Q: What does HSE06 with a spin-orbit shift give for a bilayer with Bi2Te3 on top of In2Se3-oct?
A: The computed lower sheet's gap is 1.504 eV and the computed upper sheet's gap is 0.439 eV.